Simulation summary

At the harmonic transition-state theory on optB88-vdW//rev-vdW-DF2 level, the reaction Ir(C2H4)2(acac)* → Ir(CH3C(O)CC(CH3)O)(C2H4)2* + H* on Ir(111) precovered with 6.2 CH3 per nm² (1.61 nm² cell, acac: acetylacetonate) (remark: the same calculation in rev-vdW-DF2 missed its lab check on clean surfaces' barriers; may be too fast, as any rise to the separated fragments isn't counted) shows a log10 of the forward rate constant in s⁻¹ (200 °C) of -5.6, a log10 of the forward rate constant in s⁻¹ (300 °C) of -2.8, a log10 of the forward rate constant in s⁻¹ (400 °C) of -0.8 and a log10 of the reaction probability per collision from the gas (300 °C, if the layer doesn't block it) of -12.9.

According to HSE06, a La–Sc defect pair (La_Zr–Sc_Zr) in monoclinic zirconium(IV) oxide (charge -1, spin 1/2, about C1 symmetry, nucleus: O with 1 Sc at 2.04 Å, 1 Zr at 2.09 Å, 1 O at 2.12 Å and 1 La at 2.37 Å, with the most spin) (remark: this charge is never the stable one) has a principal ¹⁷O hyperfine value (smallest in size) of 17.8 MHz, a principal ¹⁷O hyperfine value (middle in size) of 18.9 MHz, a principal ¹⁷O hyperfine value (largest in size) of -219 MHz and a core-polarization part of the isotropic ¹⁷O hyperfine coupling of 68.3 MHz.

According to r2SCAN+rVV10 on rev-vdW-DF2 geometries, an ordered monolayer of the phosphonic acid C6H7O3P (R-PO(OH)2 → RPO3* + H2, R = phenyl) on bare RuAl(110) surface (remark: not checked against measurements; r2SCAN+rVV10's magnetism here may be an artefact; a small difference, which magnifies errors; at one density or more, the molecules pull a cation off the surface, and may etch it) has a reaction energy per added molecule (on going from 3.19 to 3.99 per nm², negative if favourable) of -0.3 eV.

At the PBEsol level, randomly placed Mo atoms on Al sites in Al (Fm-3m) (12.0 per 100 lattice sites) shows a typical distance from Mo to the nearest Mo of 3.08 Å, a typical distance from Mo to the nearest Al of 2.69 Å and a typical distance from Al to the nearest Al of 2.73 Å.